Relaxed structures from a DFT study of an O vacancy near the interface of orthorhombic HfO2(100) on amorphous SiO2

They can include metastable forms and reference structures, such as a clean host or a free molecule. Learned potentials proposed many of the starting structures, and made any amorphous part.

A reaction's end (HHf50O173Si37, charge +1), relaxed in r2SCAN:
261
Lattice="11.2608 0 0 0.0512 11.2991 0 0 0 25.829" pbc="T T T"
O 11.132 10.237 0.026
O 2.856 6.018 0.146
O 6.686 1.077 0.152
O 4.919 7.648 0.195
O 9.249 1.899 0.282
O 0.32 6.76 0.316
O 7.22 8.844 0.262
O 4.834 4.13 0.436
O 2.423 10.916 0.37
Hf 2.391 1.84 0.933
Hf 9.059 4.106 0.933
Hf 1.072 4.954 0.935
Hf 3.522 9.286 1.048
Hf 11.234 8.579 1.164
Hf 6.79 10.682 1.248
Hf 4.601 5.882 1.261
Hf 10.406 0.617 1.425
Hf 5.864 2.78 1.356
Hf 8.182 7.373 1.385
O 8.742 10.701 1.747
O 4.209 1.578 1.778
O 10.853 3.675 1.83
O 6.538 6.174 1.866
O 1.834 8.411 1.877
O 0.933 1.086 2.449
O 7.666 3.306 2.418
O 2.011 3.387 2.434
O 5.299 10.04 2.381
O 9.883 7.893 2.537
O 8.85 5.577 2.56
O 4.14 7.869 2.619
O 6.447 1.002 2.743
O 3.223 5.556 2.652
O 10.986 10.185 2.663
O 0.718 6.091 2.94
O 7.472 8.621 2.983
O 2.997 10.661 3.015
O 9.753 1.609 3.121
O 5.292 3.953 3.056
Hf 4.564 0.492 3.579
Hf 0.255 2.835 3.596
Hf 7.026 5.076 3.626
Hf 2.406 7.287 3.585
Hf 9.231 9.651 3.686
Hf 5.621 8.541 3.926
Hf 7.907 1.798 4.019
Hf 3.419 4.046 4
Hf 10.259 6.268 3.992
Hf 1.242 10.834 3.963
O 3.477 1.946 4.46
O 10.29 4.21 4.514
O 5.786 6.475 4.466
O 1.237 8.739 4.488
O 8.06 11.035 4.523
O 0.498 1.283 5.022
O 9.525 8.068 5.032
O 5.039 10.301 4.992
O 7.26 3.547 5.062
O 2.733 5.795 5.101
O 1.66 3.531 5.205
O 8.424 5.796 5.185
O 3.914 8.038 5.218
O 10.659 10.337 5.25
O 6.179 1.273 5.37
O 4.64 4.223 5.74
O 0.156 6.5 5.72
O 6.909 8.767 5.663
O 2.438 11.035 5.716
O 9.122 2.014 5.767
Hf 2.287 1.793 6.249
Hf 4.559 6.305 6.241
Hf 0.069 8.593 6.235
Hf 6.829 10.804 6.249
Hf 9.059 4.063 6.27
Hf 10.319 0.629 6.595
Hf 1.353 5.11 6.624
Hf 8.094 7.383 6.558
Hf 3.625 9.622 6.557
Hf 5.827 2.85 6.677
O 6.401 6.191 7.1
O 1.906 8.494 7.107
O 4.097 1.708 7.175
O 10.889 3.945 7.161
O 8.628 10.803 7.171
O 0.824 1.136 7.601
O 9.867 7.927 7.62
O 5.374 10.192 7.611
O 7.613 3.406 7.727
O 3.14 5.635 7.67
O 8.755 5.657 7.805
O 4.266 7.926 7.81
O 11.003 10.174 7.808
O 1.988 3.374 7.894
O 6.439 1.178 8.087
O 0.77 6.231 8.342
O 7.507 8.536 8.287
O 5.237 3.953 8.439
O 3.048 10.742 8.361
O 9.722 1.723 8.46
Hf 2.495 7.414 8.837
Hf 9.198 9.698 8.843
Hf 4.649 0.593 8.93
Hf 0.175 2.881 8.921
Hf 6.935 5.179 8.877
Hf 1.205 10.822 9.142
Hf 10.181 6.387 9.151
Hf 5.685 8.654 9.209
Hf 3.396 4.064 9.281
Hf 7.896 1.895 9.386
O 5.678 6.555 9.656
O 1.237 8.771 9.651
O 10.253 4.323 9.811
O 3.548 1.993 9.93
O 8.211 11.182 9.943
O 0.635 1.248 10.131
O 2.741 5.838 10.228
O 9.58 8.133 10.203
O 5.184 10.404 10.219
O 10.671 10.362 10.349
O 7.225 3.683 10.435
O 8.383 5.933 10.368
O 1.598 3.564 10.547
O 3.876 8.183 10.468
O 6.212 1.395 10.914
O 7.03 8.861 10.867
O 11.281 6.548 11.001
O 4.585 4.283 11.112
O 2.37 10.932 11.133
O 9.14 2.21 11.167
Hf 4.467 6.421 11.395
Hf 0.138 8.64 11.407
Hf 2.22 1.672 11.48
Hf 9.019 4.246 11.477
Hf 6.823 10.757 11.618
Hf 10.045 0.455 11.693
Hf 1.275 5.279 11.849
Hf 8.269 7.502 11.801
Hf 5.794 3.042 12.089
O 6.376 6.395 12.135
Hf 3.392 9.493 12.218
O 1.847 8.286 12.26
O 10.842 4.006 12.489
O 0.372 1.509 12.633
O 8.471 11.151 12.595
O 3.836 1.382 12.784
O 3.052 5.889 12.79
O 9.906 8.152 12.87
O 10.983 10.299 12.907
O 8.751 5.772 12.966
O 5.226 10.534 13.034
O 1.968 3.36 13.146
O 4.646 7.854 13.074
O 7.309 3.838 13.253
Si 0.374 2.932 13.402
O 7.294 8.377 13.428
Si 6.114 7.319 13.512
O 6.201 1.479 13.627
O 0.857 5.888 13.762
Si 4.783 0.583 13.853
Si 10.358 9.258 14.002
Si 7.753 5.182 14.133
O 2.776 9.969 14.086
Si 3.439 3.61 14.248
Si 2.342 6.168 14.305
H 6.794 1.676 14.361
O 6.484 6.14 14.6
O 11.054 2.749 14.849
O 0.395 8.743 14.79
O 2.998 4.947 15.122
O 2.644 7.525 15.104
Si 1.97 9.003 15.107
O 9.22 9.593 15.099
O 2.856 2.45 15.337
O 4.595 0.63 15.463
O 8.641 4.98 15.461
O 0.39 0.325 15.928
Si 11.053 1.801 16.157
Si 3.967 1.889 16.35
O 9.511 7.342 16.4
O 9.485 1.616 16.529
O 5.034 3.131 16.491
Si 9.233 8.934 16.601
O 1.893 9.602 16.629
Si 9.384 5.759 16.692
O 10.777 4.997 17.01
Si 0.623 10.489 17.102
O 0.574 2.628 17.302
O 7.454 3.067 17.265
O 10.493 9.653 17.348
O 7.81 9.154 17.394
Si 5.997 3.57 17.722
Si 8.67 2.177 17.809
O 3.517 1.502 17.858
Si 11.059 3.81 18.094
O 6.064 5.145 18.121
O 8.604 5.561 18.075
O 0.883 0.008 18.463
O 8.036 0.94 18.615
O 9.701 3.095 18.666
Si 7.078 8.912 18.856
O 5.502 2.732 19.009
Si 7.309 5.803 18.972
O 5.461 9.065 19.126
Si 4.161 1.881 19.319
O 0.689 4.329 19.308
O 7.295 7.375 19.251
O 1.274 6.907 19.652
Si 8.43 0.094 19.931
O 7.796 9.936 19.881
Si 0.348 10.949 19.928
O 10.06 11.279 20.006
O 4.595 0.535 20.075
O 0.546 9.37 20.058
Si 1.163 5.445 20.342
O 3.249 2.695 20.397
O 7.456 5.065 20.394
O 3.082 8.737 20.376
Si 1.55 8.234 20.545
Si 4.692 8.794 20.553
O 2.628 5.138 20.925
O 1.01 0.485 21.094
O 7.973 0.924 21.214
O 5.077 4.364 21.177
O 5.19 7.439 21.297
Si 3.561 3.939 21.424
O 0.162 5.522 21.619
O 5.093 9.929 21.645
Si 4.66 0.187 21.663
Si 6.576 4.632 21.674
O 1.08 7.928 22.073
O 7.231 3.287 22.257
O 3.256 0.407 22.376
Si 7.22 1.688 22.383
Si 1.688 0.676 22.53
O 5.715 1.116 22.458
O 6.483 5.784 22.812
Si 0.438 6.611 22.792
Si 5.447 7.033 22.847
O 3.387 3.706 23.025
O 1.408 2.156 23.127
O 4.06 6.704 23.601
O 10.339 6.759 23.647
O 1.196 10.903 23.633
O 6.155 8.233 23.704
O 8.043 1.388 23.753
O 1.588 6.186 23.832
Si 2.525 2.861 24.109
Si 2.797 6.947 24.616
O 3.321 1.747 24.947
O 2.617 8.475 25.126
Si 7.877 1.916 25.243
Si 10.127 6.426 25.232
Si 5.854 8.686 25.205
Si 1.118 11.076 25.219
O 1.87 3.577 25.473
O 10.62 4.774 25.491
O 7.389 3.417 25.61
O 5.179 10.107 25.597
O 0.571 1.245 25.753
O 8.58 5.88 25.786
O 9.625 7.975 25.821

A reaction's end (HHf50O173Si37, charge +1), relaxed in r2SCAN:
261
Lattice="11.2608 0 0 0.0512 11.2991 0 0 0 25.829" pbc="T T T"
O 9.639 7.988 0.004
O 11.158 10.24 0.026
O 6.707 1.091 0.135
O 2.861 6.025 0.162
O 4.928 7.656 0.203
O 9.269 1.921 0.308
O 0.33 6.767 0.325
O 7.231 8.845 0.263
O 4.841 4.137 0.441
O 2.448 10.925 0.378
Hf 2.414 1.848 0.931
Hf 1.082 4.96 0.937
Hf 9.077 4.122 0.95
Hf 3.544 9.297 1.063
Hf 11.255 8.588 1.17
Hf 6.81 10.697 1.233
Hf 4.616 5.89 1.265
Hf 10.431 0.62 1.425
Hf 5.884 2.793 1.358
Hf 8.198 7.386 1.397
O 8.761 10.701 1.743
O 4.232 1.584 1.772
O 10.872 3.69 1.841
O 6.553 6.179 1.871
O 1.855 8.422 1.889
O 0.96 1.093 2.443
O 7.686 3.321 2.424
O 2.032 3.399 2.436
O 5.335 10.051 2.387
O 9.906 7.902 2.546
O 8.868 5.591 2.572
O 4.162 7.885 2.631
O 6.48 1.014 2.718
O 3.255 5.568 2.671
O 11.008 10.193 2.664
O 0.742 6.101 2.948
O 7.495 8.615 3.003
O 3.031 10.666 3.015
O 9.781 1.615 3.119
O 5.311 3.953 3.065
Hf 4.607 0.506 3.582
Hf 0.281 2.84 3.597
Hf 7.04 5.092 3.634
Hf 2.429 7.295 3.593
Hf 9.251 9.66 3.693
Hf 5.643 8.553 3.943
Hf 7.933 1.811 4.006
Hf 3.436 4.05 4.008
Hf 10.282 6.279 3.998
Hf 1.275 10.834 3.956
O 3.49 1.948 4.453
O 10.313 4.217 4.514
O 5.803 6.487 4.479
O 1.262 8.742 4.498
O 8.077 11.05 4.523
O 0.523 1.281 5.01
O 9.546 8.075 5.041
O 5.059 10.313 5.004
O 7.285 3.557 5.056
O 2.747 5.803 5.118
O 1.685 3.531 5.224
O 8.442 5.807 5.192
O 3.932 8.048 5.232
O 10.684 10.335 5.24
O 6.164 1.296 5.308
O 4.657 4.238 5.745
O 0.176 6.5 5.734
O 6.928 8.782 5.685
O 2.46 11.032 5.716
O 9.138 2.015 5.76
Hf 0.095 8.595 6.24
Hf 2.312 1.782 6.25
Hf 9.088 4.072 6.261
Hf 4.558 6.32 6.253
Hf 6.84 10.845 6.252
Hf 10.349 0.623 6.572
Hf 5.849 2.86 6.644
Hf 1.373 5.112 6.643
Hf 8.109 7.399 6.562
Hf 3.648 9.629 6.583
O 6.406 6.2 7.103
O 1.928 8.496 7.13
O 4.125 1.721 7.173
O 10.917 3.943 7.159
O 8.654 10.781 7.161
O 0.849 1.134 7.577
O 9.884 7.929 7.625
O 5.405 10.187 7.626
O 7.622 3.42 7.697
O 3.163 5.629 7.697
O 8.772 5.659 7.801
O 4.279 7.93 7.835
O 11.026 10.17 7.793
O 6.514 1.137 7.944
O 2.01 3.377 7.94
O 7.517 8.503 8.337
O 9.767 1.725 8.413
O 0.787 6.225 8.358
O 3.079 10.762 8.363
O 5.251 3.917 8.475
Hf 9.22 9.692 8.842
Hf 4.72 0.617 8.911
Hf 0.2 2.873 8.921
Hf 6.935 5.212 8.854
Hf 2.515 7.394 8.862
Hf 1.232 10.79 9.13
Hf 10.186 6.396 9.152
Hf 7.947 1.888 9.276
Hf 3.414 4.02 9.334
Hf 5.689 8.651 9.253
O 5.651 6.526 9.688
O 1.238 8.736 9.657
O 10.278 4.322 9.8
O 8.28 11.202 9.942
O 3.541 1.952 9.959
O 0.633 1.221 10.086
O 9.577 8.133 10.215
O 5.155 10.411 10.21
O 2.746 5.802 10.28
O 10.69 10.335 10.332
O 7.288 3.684 10.351
O 8.373 5.95 10.359
O 3.882 8.157 10.51
O 6.203 1.399 10.578
O 1.608 3.533 10.639
O 6.986 8.922 10.941
O 11.264 6.528 11.006
O 9.097 2.212 11.141
O 2.32 10.859 11.127
O 4.596 4.221 11.221
Hf 0.133 8.63 11.42
Hf 2.171 1.591 11.486
Hf 9.036 4.279 11.457
Hf 4.44 6.393 11.456
Hf 9.95 0.413 11.64
Hf 6.725 10.873 11.634
Hf 8.232 7.538 11.814
Hf 6.021 3 11.866
Hf 1.249 5.278 11.874
O 6.365 6.393 12.132
O 1.836 8.196 12.267
Hf 3.356 9.463 12.263
O 10.799 4.013 12.501
O 0.283 1.499 12.578
O 8.424 11.086 12.574
O 3.048 5.775 12.913
O 8.762 5.805 12.949
O 9.876 8.172 12.868
O 10.961 10.305 12.894
O 3.504 1.292 12.961
O 5.128 10.501 13.011
O 4.617 7.791 13.13
O 6.06 1.451 13.167
O 7.399 3.838 13.151
O 1.809 3.345 13.343
Si 0.214 2.869 13.407
Si 6.098 7.264 13.545
O 7.286 8.304 13.512
Si 4.772 0.646 13.749
O 0.773 5.952 13.738
H 4.272 3.546 13.931
Si 10.32 9.281 13.999
Si 7.779 5.158 14.095
O 2.712 9.923 14.106
Si 2.235 6.176 14.345
Si 2.945 3.546 14.567
O 6.447 6.025 14.576
O 10.867 2.656 14.837
O 0.342 8.736 14.797
Si 1.911 8.984 15.137
O 9.192 9.629 15.103
O 2.591 7.507 15.153
O 2.666 4.937 15.315
O 4.694 0.739 15.378
O 8.654 4.971 15.43
O 2.698 2.321 15.583
O 0.31 0.297 15.948
Si 10.923 1.75 16.181
Si 4.014 1.827 16.398
O 9.461 7.358 16.364
O 4.91 3.2 16.514
O 9.379 1.533 16.599
Si 9.185 8.947 16.594
Si 9.35 5.778 16.669
O 1.841 9.584 16.653
O 10.742 5.024 17.009
Si 0.572 10.472 17.124
O 7.377 3.104 17.216
O 0.455 2.622 17.285
O 7.762 9.156 17.394
O 10.446 9.635 17.372
Si 5.939 3.638 17.695
Si 8.556 2.197 17.818
O 3.662 1.356 17.903
O 8.553 5.596 18.043
Si 10.972 3.819 18.086
O 6.016 5.212 18.088
O 0.925 11.288 18.477
O 9.596 3.136 18.646
O 7.89 1.018 18.684
Si 7.039 8.926 18.863
O 5.498 2.818 19.01
Si 7.27 5.83 18.958
O 5.423 9.078 19.147
O 0.602 4.322 19.308
O 7.266 7.394 19.277
Si 4.243 1.867 19.352
O 1.207 6.906 19.654
O 9.961 0.029 19.914
Si 8.376 0.12 19.935
O 7.764 9.954 19.878
Si 0.295 10.956 19.93
O 0.475 9.375 20.092
O 4.782 0.594 20.158
Si 1.106 5.436 20.334
O 3.253 2.661 20.377
O 7.414 5.052 20.359
O 3.031 8.733 20.351
Si 1.498 8.236 20.542
Si 4.638 8.79 20.564
O 2.58 5.105 20.875
O 0.934 0.486 21.116
O 5.031 4.391 21.162
O 7.973 0.881 21.276
O 5.142 7.434 21.302
Si 3.525 3.926 21.395
Si 6.538 4.623 21.646
O 0.144 5.513 21.639
Si 4.685 0.186 21.726
O 5.009 9.907 21.684
O 1.069 7.922 22.079
O 7.162 3.26 22.221
O 3.239 0.477 22.319
Si 7.22 1.671 22.425
Si 1.667 0.69 22.523
O 5.747 1.03 22.603
O 6.472 5.778 22.786
Si 0.434 6.608 22.803
Si 5.436 7.026 22.845
O 3.352 3.702 22.999
O 1.372 2.161 23.135
O 4.062 6.694 23.621
O 1.234 10.899 23.636
O 10.337 6.767 23.66
O 6.157 8.22 23.704
O 8.11 1.45 23.765
O 1.589 6.191 23.844
Si 2.504 2.864 24.099
Si 2.797 6.952 24.63
O 3.312 1.75 24.929
O 2.624 8.481 25.139
Si 10.135 6.437 25.244
Si 5.864 8.685 25.205
Si 1.146 11.079 25.221
Si 7.906 1.942 25.258
O 1.875 3.584 25.473
O 10.63 4.783 25.498
O 7.407 3.437 25.627
O 5.194 10.111 25.595
O 0.59 1.247 25.752
O 8.592 5.892 25.799

A reaction's end (HHf50O173Si37, charge +1), relaxed in r2SCAN:
261
Lattice="11.2608 0 0 0.0512 11.2991 0 0 0 25.829" pbc="T T T"
O 11.138 10.247 0.025
O 6.687 1.093 0.142
O 2.853 6.03 0.162
O 4.917 7.66 0.204
O 9.251 1.916 0.293
O 0.315 6.769 0.324
O 7.218 8.854 0.266
O 4.834 4.144 0.439
O 2.428 10.927 0.378
Hf 2.396 1.851 0.931
Hf 9.059 4.12 0.937
Hf 1.071 4.959 0.926
Hf 3.526 9.298 1.055
Hf 11.236 8.591 1.165
Hf 6.79 10.699 1.24
Hf 4.603 5.894 1.268
Hf 10.411 0.627 1.423
Hf 5.867 2.794 1.354
Hf 8.184 7.388 1.391
O 8.741 10.71 1.745
O 4.213 1.592 1.778
O 10.853 3.689 1.832
O 6.539 6.187 1.872
O 1.835 8.426 1.882
O 0.937 1.099 2.444
O 7.667 3.325 2.42
O 2.014 3.404 2.431
O 5.31 10.057 2.388
O 9.885 7.908 2.54
O 8.851 5.593 2.566
O 4.143 7.888 2.629
O 6.455 1.019 2.73
O 3.233 5.572 2.665
O 10.987 10.198 2.661
O 0.72 6.105 2.946
O 7.474 8.623 2.998
O 3.006 10.674 3.017
O 9.755 1.621 3.119
O 5.294 3.964 3.063
Hf 4.579 0.51 3.581
Hf 0.256 2.848 3.593
Hf 7.024 5.095 3.631
Hf 2.407 7.301 3.588
Hf 9.228 9.668 3.688
Hf 5.623 8.56 3.94
Hf 7.91 1.816 4.012
Hf 3.419 4.058 4.004
Hf 10.258 6.285 3.992
Hf 1.248 10.842 3.956
O 3.473 1.956 4.457
O 10.289 4.223 4.515
O 5.787 6.491 4.479
O 1.236 8.75 4.492
O 8.053 11.055 4.524
O 0.498 1.29 5.011
O 9.521 8.083 5.037
O 5.039 10.32 5.003
O 7.262 3.565 5.064
O 2.73 5.808 5.106
O 1.66 3.539 5.207
O 8.422 5.813 5.192
O 3.914 8.054 5.229
O 10.658 10.348 5.239
O 6.153 1.304 5.337
O 0.151 6.513 5.725
O 6.904 8.785 5.685
O 2.439 11.04 5.716
O 9.111 2.025 5.767
O 4.638 4.241 5.752
Hf 2.285 1.79 6.241
Hf 4.552 6.325 6.248
Hf 0.065 8.608 6.234
Hf 9.057 4.079 6.268
Hf 6.822 10.845 6.256
Hf 10.317 0.633 6.582
Hf 1.339 5.122 6.615
Hf 8.086 7.4 6.566
Hf 3.629 9.636 6.575
Hf 5.829 2.868 6.666
O 6.39 6.196 7.117
O 1.906 8.503 7.113
O 4.095 1.747 7.185
O 10.888 3.949 7.154
O 8.629 10.794 7.162
O 0.82 1.139 7.58
O 9.865 7.931 7.622
O 5.381 10.201 7.624
O 7.597 3.432 7.73
O 3.133 5.629 7.668
O 8.752 5.666 7.809
O 4.263 7.934 7.83
O 10.997 10.176 7.792
O 1.976 3.374 7.893
O 6.474 1.163 7.994
O 7.502 8.525 8.325
O 9.727 1.73 8.435
O 0.77 6.217 8.351
O 3.059 10.77 8.364
O 5.225 3.94 8.514
Hf 2.486 7.407 8.838
Hf 4.684 0.634 8.927
Hf 0.163 2.876 8.914
Hf 6.93 5.206 8.889
Hf 9.198 9.705 8.851
Hf 1.206 10.8 9.125
Hf 10.169 6.406 9.154
Hf 5.681 8.689 9.236
Hf 7.902 1.902 9.339
Hf 3.345 4.034 9.252
O 1.202 8.733 9.629
O 5.655 6.559 9.687
O 10.252 4.321 9.804
O 8.235 11.2 9.94
O 3.521 1.969 9.969
O 0.622 1.238 10.095
O 2.784 5.819 10.236
O 9.565 8.141 10.213
O 5.168 10.445 10.215
O 10.67 10.349 10.335
O 7.234 3.704 10.446
O 8.376 5.948 10.368
O 3.87 8.241 10.489
O 1.598 3.561 10.561
O 6.206 1.419 10.692
O 6.965 8.896 10.94
O 11.263 6.536 11.002
O 2.236 10.834 11.1
O 9.089 2.201 11.167
O 4.569 4.213 11.26
Hf 4.446 6.534 11.411
Hf 0.138 8.639 11.412
Hf 2.163 1.576 11.489
Hf 9.036 4.264 11.474
Hf 9.974 0.414 11.67
Hf 6.736 10.851 11.659
Hf 1.244 5.268 11.841
Hf 8.223 7.525 11.819
Hf 6.04 2.927 12.111
H 4.03 4.112 12.096
O 6.348 6.351 12.14
O 1.85 8.208 12.248
Hf 3.322 9.537 12.299
O 10.834 3.988 12.49
O 0.292 1.482 12.601
O 8.454 11.043 12.574
O 3.063 5.794 12.78
O 3.516 0.991 12.899
O 9.886 8.145 12.856
O 10.985 10.274 12.906
O 8.753 5.778 12.956
O 4.622 7.773 13.142
O 5.198 10.36 13.058
O 6.107 1.298 13.247
O 1.934 3.269 13.163
O 7.463 3.771 13.27
Si 0.327 2.883 13.399
O 7.295 8.258 13.517
Si 6.099 7.221 13.557
Si 4.79 0.492 13.796
O 0.869 5.809 13.768
Si 10.34 9.238 13.999
Si 3.365 3.464 14.241
Si 7.82 5.145 14.151
O 2.715 9.854 14.162
Si 2.357 6.07 14.309
O 6.475 5.999 14.6
O 0.351 8.658 14.79
O 11.049 2.705 14.858
O 3.021 4.834 15.097
O 9.212 9.59 15.098
O 2.606 7.407 15.156
Si 1.915 8.88 15.166
O 4.72 0.615 15.417
O 2.877 2.34 15.365
O 8.718 4.99 15.469
O 0.429 0.294 15.946
Si 11.073 1.764 16.176
Si 4.06 1.821 16.331
O 9.52 7.354 16.428
O 5.054 3.123 16.467
O 9.515 1.56 16.564
Si 9.212 8.943 16.605
Si 9.423 5.77 16.719
O 1.832 9.488 16.679
O 10.817 5.009 17.039
Si 0.613 10.458 17.125
O 7.489 3.082 17.245
O 0.593 2.62 17.302
O 7.783 9.153 17.388
O 10.456 9.673 17.366
Si 6.026 3.573 17.688
O 3.615 1.427 17.842
Si 8.678 2.167 17.804
Si 11.076 3.796 18.102
O 6.086 5.149 18.091
O 8.63 5.564 18.092
O 0.952 11.277 18.479
O 8.01 0.957 18.628
O 9.712 3.086 18.661
Si 7.064 8.913 18.855
O 5.537 2.749 18.988
Si 7.317 5.803 18.965
O 5.45 9.067 19.139
O 7.284 7.375 19.245
Si 4.219 1.868 19.303
O 0.693 4.304 19.33
O 1.262 6.896 19.662
Si 8.421 0.096 19.928
O 7.791 9.936 19.876
Si 0.338 10.937 19.936
O 10.053 11.288 19.985
O 4.677 0.552 20.096
O 0.516 9.356 20.084
O 3.273 2.684 20.357
O 7.456 5.068 20.389
Si 1.162 5.432 20.352
O 3.067 8.738 20.37
Si 1.539 8.227 20.55
Si 4.676 8.793 20.562
O 2.632 5.125 20.921
O 0.994 0.475 21.104
O 7.977 0.909 21.227
O 5.081 4.357 21.163
O 5.172 7.437 21.305
Si 3.567 3.92 21.399
O 0.169 5.51 21.636
Si 4.678 0.191 21.68
Si 6.576 4.628 21.666
O 5.065 9.922 21.664
O 1.093 7.917 22.084
O 7.226 3.281 22.251
O 3.26 0.444 22.355
Si 7.231 1.683 22.393
Si 1.689 0.681 22.528
O 5.735 1.091 22.506
O 6.475 5.778 22.808
Si 0.442 6.605 22.802
Si 5.441 7.028 22.851
O 3.392 3.685 23.003
O 1.398 2.157 23.129
O 4.059 6.701 23.616
O 1.219 10.903 23.637
O 10.34 6.767 23.651
O 6.154 8.226 23.71
O 8.073 1.407 23.758
O 1.586 6.183 23.852
Si 2.524 2.862 24.099
Si 2.795 6.953 24.627
O 3.319 1.751 24.944
O 2.615 8.482 25.134
Si 7.884 1.932 25.244
Si 10.125 6.438 25.235
Si 5.853 8.691 25.206
Si 1.127 11.085 25.22
O 1.874 3.587 25.464
O 10.617 4.783 25.489
O 7.392 3.432 25.611
O 5.179 10.115 25.597
O 0.575 1.254 25.75
O 8.58 5.894 25.793
O 9.624 7.988 25.823
